{"compound": "AlSCl7", "space_group": "Pc", "method": "r²SCAN+rVV10", "average atomic basin volume of aluminum from Bader analysis [Å3]": 4.5, "average atomic basin volume of sulfur from Bader analysis [Å3]": 14.2, "average atomic basin volume of chlorine from Bader analysis [Å3]": 31.9}
{"compound": "C5H13ClN2O2", "space_group": "P21", "method": "r²SCAN+rVV10", "average atomic basin volume of carbon from Bader analysis [Å3]": 7.1, "average atomic basin volume of hydrogen from Bader analysis [Å3]": 4.7, "average atomic basin volume of oxygen from Bader analysis [Å3]": 16.3, "average atomic basin volume of nitrogen from Bader analysis [Å3]": 12.8, "average atomic basin volume of chlorine from Bader analysis [Å3]": 35.2}
{"compound": "Mg4LaCa", "space_group": "Imm2", "method": "r2SCAN meta-GGA", "average atomic basin volume of calcium from Bader analysis [Å3]": 18.0, "average atomic basin volume of lanthanum from Bader analysis [Å3]": 33.0, "average atomic basin volume of magnesium from Bader analysis [Å3]": 32.0}
{"compound": "Ni13Tb4C4", "space_group": "Cmmm", "method": "r2SCAN meta-GGA", "average atomic basin volume of terbium from Bader analysis [Å3]": 15.4, "average atomic basin volume of nickel from Bader analysis [Å3]": 12.9, "average atomic basin volume of carbon from Bader analysis [Å3]": 9.3}
{"compound": "Ru2FeO6", "space_group": "P42/mnm", "method": "r²SCAN+U", "average atomic basin volume of iron from Bader analysis [Å3]": 7.6, "average atomic basin volume of ruthenium from Bader analysis [Å3]": 10.2, "average atomic basin volume of oxygen from Bader analysis [Å3]": 11.1}
{"compound": "VNa2Cl5", "space_group": "C2/m", "method": "r²SCAN+U+rVV10", "average atomic basin volume of sodium from Bader analysis [Å3]": 9.1, "average atomic basin volume of vanadium from Bader analysis [Å3]": 9.7, "average atomic basin volume of chlorine from Bader analysis [Å3]": 32.3}
{"compound": "UCr2Na2S6", "space_group": "C2/m", "method": "r2SCAN meta-GGA", "average atomic basin volume of sodium from Bader analysis [Å3]": 9.5, "average atomic basin volume of chromium from Bader analysis [Å3]": 10.0, "average atomic basin volume of uranium from Bader analysis [Å3]": 18.9, "average atomic basin volume of sulfur from Bader analysis [Å3]": 29.0}
{"compound": "Sr2(CN2)ICl", "space_group": "Cm", "method": "r2SCAN meta-GGA", "average atomic basin volume of strontium from Bader analysis [Å3]": 19.4, "average atomic basin volume of carbon from Bader analysis [Å3]": 7.0, "average atomic basin volume of nitrogen from Bader analysis [Å3]": 19.0, "average atomic basin volume of iodine from Bader analysis [Å3]": 54.4, "average atomic basin volume of chlorine from Bader analysis [Å3]": 35.1}
{"compound": "AuGeTe", "space_group": "P1", "method": "r²SCAN+rVV10", "average atomic basin volume of gold from Bader analysis [Å3]": 27.6, "average atomic basin volume of germanium from Bader analysis [Å3]": 19.8, "average atomic basin volume of tellurium from Bader analysis [Å3]": 32.6}
{"compound": "GaMn4Ge3", "space_group": "R3", "method": "r2SCAN meta-GGA", "average atomic basin volume of manganese from Bader analysis [Å3]": 12.2, "average atomic basin volume of gallium from Bader analysis [Å3]": 15.1, "average atomic basin volume of germanium from Bader analysis [Å3]": 17.2}
{"compound": "β-FeSe", "space_group": "P4/nmm", "method": "r²SCAN+rVV10", "average atomic basin volume of iron from Bader analysis [Å3]": 12.8, "average atomic basin volume of selenium from Bader analysis [Å3]": 29.2}
{"compound": "LiMn3P3O12", "space_group": "C2/c", "method": "r²SCAN+U", "average atomic basin volume of lithium from Bader analysis [Å3]": 3.7, "average atomic basin volume of manganese from Bader analysis [Å3]": 8.9, "average atomic basin volume of phosphorus from Bader analysis [Å3]": 2.7, "average atomic basin volume of oxygen from Bader analysis [Å3]": 14.3}
{"compound": "CsMgInF6", "space_group": "Imma", "method": "r2SCAN meta-GGA", "average atomic basin volume of cesium from Bader analysis [Å3]": 38.9, "average atomic basin volume of magnesium from Bader analysis [Å3]": 4.4, "average atomic basin volume of indium from Bader analysis [Å3]": 11.1, "average atomic basin volume of fluorine from Bader analysis [Å3]": 15.9}
{"compound": "Ce3CaP4", "space_group": "Cmmm", "method": "r2SCAN meta-GGA", "average atomic basin volume of calcium from Bader analysis [Å3]": 14.1, "average atomic basin volume of cerium from Bader analysis [Å3]": 20.6, "average atomic basin volume of phosphorus from Bader analysis [Å3]": 32.0}
{"compound": "ScY2Rb3Te6", "space_group": "C2/m", "method": "r²SCAN+rVV10", "average atomic basin volume of rubidium from Bader analysis [Å3]": 29.5, "average atomic basin volume of yttrium from Bader analysis [Å3]": 16.6, "average atomic basin volume of scandium from Bader analysis [Å3]": 12.3, "average atomic basin volume of tellurium from Bader analysis [Å3]": 49.2}
{"compound": "Ba3Pd4Sn2", "space_group": "C2/m", "method": "r2SCAN meta-GGA", "average atomic basin volume of barium from Bader analysis [Å3]": 29.3, "average atomic basin volume of palladium from Bader analysis [Å3]": 28.5, "average atomic basin volume of tin from Bader analysis [Å3]": 29.1}
{"compound": "Pt3Co4Fe", "space_group": "Immm", "method": "r2SCAN meta-GGA", "average atomic basin volume of iron from Bader analysis [Å3]": 9.7, "average atomic basin volume of cobalt from Bader analysis [Å3]": 10.4, "average atomic basin volume of platinum from Bader analysis [Å3]": 17.2}
{"compound": "Co2Bi2O7", "space_group": "Fd-3m", "method": "r²SCAN+U", "average atomic basin volume of bismuth from Bader analysis [Å3]": 15.1, "average atomic basin volume of cobalt from Bader analysis [Å3]": 7.4, "average atomic basin volume of oxygen from Bader analysis [Å3]": 11.2}
{"compound": "Y3NdS6", "space_group": "P21/m", "method": "r2SCAN meta-GGA", "average atomic basin volume of neodymium from Bader analysis [Å3]": 18.9, "average atomic basin volume of yttrium from Bader analysis [Å3]": 14.5, "average atomic basin volume of sulfur from Bader analysis [Å3]": 29.3}
{"compound": "MnTa2O6", "space_group": "Pbcn", "method": "r²SCAN+U", "average atomic basin volume of manganese from Bader analysis [Å3]": 9.8, "average atomic basin volume of tantalum from Bader analysis [Å3]": 9.3, "average atomic basin volume of oxygen from Bader analysis [Å3]": 13.0}
{"compound": "ZnIr2Sc", "space_group": "P4/mmm", "method": "r2SCAN meta-GGA", "average atomic basin volume of scandium from Bader analysis [Å3]": 9.1, "average atomic basin volume of iridium from Bader analysis [Å3]": 20.4, "average atomic basin volume of zinc from Bader analysis [Å3]": 10.2}
{"compound": "Fe2Ni3Ir", "space_group": "P21/m", "method": "r2SCAN meta-GGA", "average atomic basin volume of iron from Bader analysis [Å3]": 10.1, "average atomic basin volume of nickel from Bader analysis [Å3]": 11.1, "average atomic basin volume of iridium from Bader analysis [Å3]": 17.3}
{"compound": "SnPd4Te5", "space_group": "C2/m", "method": "r²SCAN+rVV10", "average atomic basin volume of palladium from Bader analysis [Å3]": 18.8, "average atomic basin volume of tin from Bader analysis [Å3]": 18.6, "average atomic basin volume of tellurium from Bader analysis [Å3]": 31.1}
{"compound": "Ag2Se", "space_group": "P4/nmm", "method": "r²SCAN+rVV10", "average atomic basin volume of silver from Bader analysis [Å3]": 21.6, "average atomic basin volume of selenium from Bader analysis [Å3]": 26.5}
{"compound": "La2AgIn", "space_group": "Pmm2", "method": "r2SCAN meta-GGA", "average atomic basin volume of lanthanum from Bader analysis [Å3]": 25.6, "average atomic basin volume of silver from Bader analysis [Å3]": 30.3, "average atomic basin volume of indium from Bader analysis [Å3]": 33.0}
{"compound": "Mg3AcP3", "space_group": "R-3", "method": "r²SCAN+rVV10", "average atomic basin volume of actinium from Bader analysis [Å3]": 25.7, "average atomic basin volume of magnesium from Bader analysis [Å3]": 6.8, "average atomic basin volume of phosphorus from Bader analysis [Å3]": 42.4}
{"compound": "Pt8Mg2As", "space_group": "P4/mmm", "method": "r2SCAN meta-GGA", "average atomic basin volume of magnesium from Bader analysis [Å3]": 4.9, "average atomic basin volume of platinum from Bader analysis [Å3]": 18.6, "average atomic basin volume of arsenic from Bader analysis [Å3]": 12.9}
{"compound": "CuNi3La6", "space_group": "P21/m", "method": "r2SCAN meta-GGA", "average atomic basin volume of lanthanum from Bader analysis [Å3]": 29.7, "average atomic basin volume of nickel from Bader analysis [Å3]": 24.5, "average atomic basin volume of copper from Bader analysis [Å3]": 27.0}
{"compound": "LaMgGa2", "space_group": "Pnma", "method": "r2SCAN meta-GGA", "average atomic basin volume of lanthanum from Bader analysis [Å3]": 25.3, "average atomic basin volume of magnesium from Bader analysis [Å3]": 8.1, "average atomic basin volume of gallium from Bader analysis [Å3]": 30.5}
{"compound": "RuBa3NaO6", "space_group": "R-3c", "method": "r2SCAN meta-GGA", "average atomic basin volume of sodium from Bader analysis [Å3]": 8.4, "average atomic basin volume of barium from Bader analysis [Å3]": 23.6, "average atomic basin volume of ruthenium from Bader analysis [Å3]": 9.8, "average atomic basin volume of oxygen from Bader analysis [Å3]": 14.5}
{"compound": "Rb2Zn(H2P2O7)2·2H2O", "space_group": "P-1", "method": "r2SCAN meta-GGA", "average atomic basin volume of rubidium from Bader analysis [Å3]": 27.0, "average atomic basin volume of zinc from Bader analysis [Å3]": 8.7, "average atomic basin volume of hydrogen from Bader analysis [Å3]": 1.5, "average atomic basin volume of phosphorus from Bader analysis [Å3]": 2.9, "average atomic basin volume of oxygen from Bader analysis [Å3]": 17.2}
{"compound": "Zn3Au6Ca", "space_group": "P1", "method": "r2SCAN meta-GGA", "average atomic basin volume of calcium from Bader analysis [Å3]": 14.3, "average atomic basin volume of gold from Bader analysis [Å3]": 21.8, "average atomic basin volume of zinc from Bader analysis [Å3]": 13.5}